DFT results

| Crystal | Case | Method | Remark | Result |
|---|---|---|---|---|
| Nb3Al2C(110)/ZrS3(001) | - | r²SCAN+rVV10 with HSE06 band edges | this method failed a lab check: a barrier's change between two metals on one substrate | n-SBH 0.10 eV; p-SBH 1.86 eV |
| rock salt-type CaO(110)/Sc(0001) interface | - | r²SCAN+rVV10 with HSE06 band edges | - | n-SBH 1.08 eV |
| 1L WSSe (Se side down) contacted by Nb(110) | - | r²SCAN+rVV10 with HSE06 band edges | this method failed a lab check: a barrier's change between two contacts, against spectra | n-SBH 0.877 eV; p-SBH 1.053 eV |
| ZnO(0001)–HfPd3 interface | - | r²SCAN with HSE06 band edges | this method failed its lab check | n-SBH -0.37 eV; p-SBH 2.87 eV |
| InAlAs2(001)–ZrNi interface | - | r²SCAN with HSE06 band edges | this method failed its lab check | n-SBH 0.39 eV; p-SBH 0.98 eV |
| GaN(0001)–YSi interface | - | r²SCAN with HSE06 band edges | this method failed its lab check | n-SBH 0.78 eV; p-SBH 2.37 eV |
| Zn(0001)/Si3Ge(210) [diamond structure (310)] | - | r²SCAN+rVV10 with HSE06 band edges | this method failed a lab check: a barrier's change between two metals on one substrate | n-SBH 0.53 eV; p-SBH 0.29 eV |
| B substituting for Ge at the NiGe(010)/Ge(001) interface | 1.55×10¹⁴ cm⁻² | DFT-HSE06 | an idealized interface; the same calculation in r2SCAN failed its lab check | electron SBH 0.69 eV; Φ_Bp 0.06 eV |
| Ge(110)–Ni3Ge interface | - | r²SCAN with HSE06 band edges | - | n-SBH 0.61 eV; p-SBH 0.04 eV |
| P0.6Ti0.4O2.3/4H-SiC | - | r²SCAN with hybrid band edges | a learned potential made the glass; this method failed a lab check: barrier for electrons | conduction band discontinuity ΔE_c (positive if higher in the insulator) 1.046 eV |
| rhombohedral oxyfluoride-type YOF(0001)/K(110) interface | - | r²SCAN+rVV10 with HSE06 band edges | - | n-SBH 1.01 eV |
| Rh(111) on BaO(001) (rock salt structure) | - | r²SCAN+rVV10 with HSE06 band edges | - | n-SBH 1.77 eV |
| Ti2AlC on BeTe(110) | - | r²SCAN with HSE06 band edges | this method failed a lab check: a barrier's change between two contacts on one III–V crystal; this method failed a lab check: a barrier's change between two nitrides or other such compounds on Si or Ge | n-SBH 1.54 eV; p-SBH 0.87 eV |
| HoTe(100)/hexagonal CdS(10-10) | - | r²SCAN+rVV10 with HSE06 band edges | this method failed a lab check: a barrier's change between two metals on one substrate; 4f levels left out | n-SBH 0.26 eV; p-SBH 1.93 eV |
| YPt3(100)/Ca2Sn(001) | - | r²SCAN+rVV10 with HSE06 band edges | this method failed a lab check: a barrier's change between two metals on one substrate | n-SBH 0.52 eV; p-SBH -0.14 eV |
| 1L ZrNCl contacted by VSe2 | - | r²SCAN+rVV10 with HSE06 band edges | this method failed a lab check: a barrier's change between two contacts, against spectra | n-SBH 0.624 eV; p-SBH 2.258 eV |
| Hf3AlN(001)/LaYO3(100) | - | r²SCAN+rVV10 with HSE06 band edges | this method failed a lab check: a barrier's change between two metals on one substrate | n-SBH 2.03 eV; p-SBH 4.33 eV |
| GaAs(110)–HfNi2Ga interface | - | r²SCAN with HSE06 band edges | this method failed its lab check | n-SBH 0.48 eV; p-SBH 0.74 eV |
| H-terminated diamond(110)–RhPb interface | - | r²SCAN with HSE06 band edges | this method failed its lab check | n-SBH 4.87 eV; p-SBH 0.42 eV |
| HfSi on Si(111), with segregated Se | - | r²SCAN with HSE06 band edges | this method failed its lab check | n-SBH 0.33 eV; p-SBH 0.79 eV |
| TiSi2(010) [Fddd]/SiO2(101) [P4_12_12] | - | r²SCAN+rVV10 with HSE06 band edges | this method failed a lab check: a barrier's change between two metals on one substrate | n-SBH 2.38 eV; p-SBH 5.18 eV |
| InGaAs2(001)–NiSi interface | - | r²SCAN with HSE06 band edges | this method failed a lab check: a barrier's change between two contacts on one III–V crystal; this method failed a lab check: a barrier's change between two nitrides or other such compounds on Si or Ge | n-SBH 0.08 eV; p-SBH 0.44 eV |
| Ni(111) on Si3N4(0001) (β-silicon nitride structure) | - | r²SCAN+rVV10 with HSE06 band edges | - | n-SBH 3.93 eV |
| TaTe4(100)/cubic C(111) | - | r²SCAN+rVV10 with HSE06 band edges | this method failed a lab check: a barrier's change between two metals on one substrate | n-SBH 3.56 eV; p-SBH 1.74 eV |